compound & space group & theory & result \\
\hline
PtSSi & Pca2₁ & r2SCAN meta-GGA & mean phonon frequency (Pt) 142 cm-1; mean phonon frequency (Si) 370 cm-1; mean phonon frequency (S) 313 cm-1 \\
Al₂Se₃ (dialuminum triselenide) & Cc & r²SCAN+rVV10 & rms displacement along one axis at 0 K (Al) 0.053 Å; rms displacement along one axis at 0 K (Se) 0.045 Å \\